DFT results

At the DFT-PBE level, the (0001) surface of hexagonal Na3P (space group P63/mmc) (8.8 Å film) shows a surface energy of 0.32 J/m².

When TiO2 (rutile, P42/mnm) is measured, the mean surface energy is 2.2 J/m² (calorimetry). At the Buckingham (force field) level, the (010) surface plane of TiO₂ (space group No. 62) (3.8-Å-thick slab) (remark: doubtful) shows a surface energy of 0.83 J/m².

At the DFT-PBEsol level, the (111) surface plane of ordered Mg₀.₇₅Cd₀.₂₅ (space group No. 221) (5.1-Å-thick slab) shows a surface energy of 0.63 J/m².

At the DFT-PBEsol level, the (11-20) surface of CrNi3 (space group P-6m2) (7.4 Å film) (remark: doubtful) shows a surface energy of 2.90 J/m².